{"formula": "MgO6Ru2", "sg": "P42/mnm", "case": "(110) face, slab: large", "xc": "r²SCAN", "H adsorption energy (r2SCAN) [eV]": -2.189}
{"formula": "BaGe3Pt", "sg": "I4mm", "case": "(100) face", "xc": "r²SCAN", "H adsorption energy (r2SCAN) [eV]": -0.248, "r2SCAN-calculated adsorption energy E_ads for CO [eV]": -1.16, "r²SCAN adsorption energy difference ΔE_H − ΔE_CO [eV]": 0.91}
{"formula": "Al6CoCu3", "sg": "P3m1", "case": "(11-20) face", "xc": "r²SCAN", "H adsorption energy (r2SCAN) [eV]": -0.674}
{"formula": "hexagonal zirconium(II) oxide", "case": "(10-11) face, slab: large", "xc": "r²SCAN", "H adsorption energy (r2SCAN) [eV]": -0.898}
{"formula": "palladium(II) metaarsenate", "sg": "P-31m", "case": "(10-12) face", "xc": "r²SCAN", "H adsorption energy (r2SCAN) [eV]": -0.514}
{"formula": "Mn4Ni15Sb", "sg": "P4/mmm", "case": "(001) face", "xc": "r²SCAN", "H adsorption energy (r2SCAN) [eV]": -0.43, "O adsorption energy (r2SCAN) [eV]": 0.77, "r²SCAN adsorption energy difference ΔE_H* − ΔE_O* [eV]": -1.20}
{"formula": "HfRh", "sg": "Pm-3m", "case": "(110) face", "xc": "r²SCAN", "H adsorption energy (r2SCAN) [eV]": -0.65, "S adsorption energy (r2SCAN) [eV]": -3.206, "r²SCAN adsorption energy difference ΔE_H* − ΔE_S* [eV]": 2.56}
{"formula": "GeMn2V", "sg": "Fm-3m", "case": "(110) face", "xc": "r²SCAN", "H adsorption energy (r2SCAN) [eV]": -0.928}
{"formula": "CoNdSi2", "sg": "Cmcm", "xc": "r²SCAN", "remark": "−0.42 eV and −0.75 eV on other faces", "H adsorption energy (r2SCAN) [eV]": -0.41}
{"formula": "Cu11Er2Ga6", "sg": "R-3m", "case": "(10-11) face, slab: large", "xc": "r²SCAN", "H adsorption energy (r2SCAN) [eV]": -0.56, "S adsorption energy (r2SCAN) [eV]": -2.06, "r²SCAN adsorption energy difference ΔE_H* − ΔE_S* [eV]": 1.50}
{"formula": "PdPt2Sb2", "sg": "R-3m", "case": "slab: large", "xc": "r²SCAN", "H adsorption energy (r2SCAN) [eV]": -0.32, "S adsorption energy (r2SCAN) [eV]": -0.57, "r²SCAN adsorption energy difference ΔE_H* − ΔE_S* [eV]": 0.25}
{"formula": "Hf2ZrSnN", "sg": "Cmcm", "case": "(010) surface, slab: large", "xc": "r²SCAN", "H adsorption energy (r2SCAN) [eV]": -1.254}
{"formula": "HfOZr4", "sg": "C2/c", "xc": "r²SCAN", "H adsorption energy (r2SCAN) [eV]": -1.18}
{"formula": "Pd3In", "sg": "Pm-3m", "case": "(111) surface", "xc": "r²SCAN", "H adsorption energy (r2SCAN) [eV]": -0.63, "O adsorption energy (r2SCAN) [eV]": 1.45, "r²SCAN adsorption energy difference ΔE_H* − ΔE_O* [eV]": -2.08}
{"formula": "CuMgZr2", "sg": "P4/mmm", "case": "(001) face, slab: large", "xc": "r²SCAN", "H adsorption energy (r2SCAN) [eV]": -0.892}
{"formula": "AsRuZr", "sg": "P-62m", "case": "(11-21) face", "xc": "r²SCAN", "H adsorption energy (r2SCAN) [eV]": -1.021}